Simulation summary

A free-standing 0.44 nm diameter [10-10] nanowire of NTa2 [No. 164] (6 atoms per repeat, as Ta4N2, 300 K, current along the wire) was studied in PBEsol + non-self-consistent spin-orbit coupling on rescaled r2SCAN geometries (remark: not checked against measurements; functionals differ widely on its moments), where its ballistic conductance (Fermi level shifted by -0.2 eV) equals 3.59 G₀, its ballistic conductance (Fermi level shifted by -0.1 eV) equals 3.75 G₀, its ballistic conductance (Fermi level shifted by +0.1 eV) equals 2.92 G₀ and its ballistic conductance (Fermi level shifted by +0.2 eV) equals 2.05 G₀.
A free-standing 0.79 nm diameter [10-10] nanowire of Al3Ir [No. 194] (24 atoms per repeat, as Al18Ir6, 300 K, current along the wire) was studied in PBEsol + non-self-consistent spin-orbit coupling on rescaled r2SCAN geometries (remark: not checked against measurements), where its ballistic conductance (Fermi level shifted by -0.2 eV) equals 2.22 G₀, its ballistic conductance (Fermi level shifted by -0.1 eV) equals 2.53 G₀, its ballistic conductance (Fermi level shifted by +0.1 eV) equals 2.25 G₀ and its ballistic conductance (Fermi level shifted by +0.2 eV) equals 1.88 G₀.
A free-standing 0.61 nm diameter [110] nanowire of Ni [No. 225] (7 atoms per repeat, 300 K, current along the wire) was studied in r2SCAN on rescaled PBEsol geometries (remark: not checked against measurements), where its ballistic conductance equals 6.62 G₀, its ballistic conductance per cross-sectional area equals 1.71 ×10¹⁵ S/m², its ratio to the bulk's ballistic conductance per area equals 1.01, its ratio to the bulk's conductivity (at the same constant relaxation time) equals 1.16 and its share of the ballistic conductance in the majority spin channel equals 38 %.
A free-standing 0.58 nm diameter [0001] nanowire of Ti [No. 194] (7 atoms per repeat, 300 K, current along the wire) was studied in r2SCAN (remark: not checked against measurements; partly reconstructed from the ideal cut; a lower magnetic state may have been missed; magnetic here, unlike the bulk, perhaps spuriously), where its ballistic conductance (Fermi level shifted by -0.2 eV) equals 0.975 G₀, its ballistic conductance (Fermi level shifted by -0.1 eV) equals 0.562 G₀, its ballistic conductance (Fermi level shifted by +0.1 eV) equals 0.757 G₀ and its ballistic conductance (Fermi level shifted by +0.2 eV) equals 1.68 G₀.
Within PBEsol + non-self-consistent spin-orbit coupling on rescaled r2SCAN geometries, a free-standing 0.44 nm diameter [10-10] nanowire of Al3Pt2 [No. 164] (7 atoms per repeat, as Al4Pt3, 300 K, current along the wire) (remark: not checked against measurements; partly reconstructed from the ideal cut) is found to have a ballistic conductance (Fermi level shifted by -0.2 eV) of 0.990 G₀, a ballistic conductance (Fermi level shifted by -0.1 eV) of 0.709 G₀, a ballistic conductance (Fermi level shifted by +0.1 eV) of 0.491 G₀ and a ballistic conductance (Fermi level shifted by +0.2 eV) of 0.982 G₀.
Within r2SCAN, a free-standing 1.01 nm diameter [100] nanowire of CTa [No. 225] (32 atoms per repeat, as Ta16C16, 300 K, current along the wire) (remark: not checked against measurements) is found to have a ballistic conductance (Fermi level shifted by -0.2 eV) of 8.55 G₀, a ballistic conductance (Fermi level shifted by -0.1 eV) of 8.77 G₀, a ballistic conductance (Fermi level shifted by +0.1 eV) of 9.97 G₀ and a ballistic conductance (Fermi level shifted by +0.2 eV) of 9.58 G₀.
A free-standing 1.26 nm diameter [111] nanowire of AlSc [No. 221] (38 atoms per repeat, as Al19Sc19, 300 K, current along the wire) was studied in r2SCAN (remark: not checked against measurements; partly reconstructed from the ideal cut; magnetic here, unlike the bulk, perhaps spuriously; functionals differ widely on its moments), where its ballistic conductance (Fermi level shifted by -0.2 eV) equals 3.71 G₀, its ballistic conductance (Fermi level shifted by -0.1 eV) equals 4.30 G₀, its ballistic conductance (Fermi level shifted by +0.1 eV) equals 2.07 G₀ and its ballistic conductance (Fermi level shifted by +0.2 eV) equals 3.39 G₀.
Within RPBE on rescaled r2SCAN geometries, a free-standing 0.44 nm diameter [001] nanowire of Al3Hf [I4/mmm] (D022 structure, 8 atoms per repeat, as Al6Hf2, 300 K, current along the wire) (remark: not checked against measurements; partly reconstructed from the ideal cut) is found to have a ballistic conductance of 1.03 G₀, a ballistic conductance per cross-sectional area of 0.505 ×10¹⁵ S/m², a ratio to the bulk's ballistic conductance per area of 1.09, a ratio to the bulk's conductivity (at the same constant relaxation time) of 0.857 and a share of the ballistic conductance in the majority spin channel of 49 %.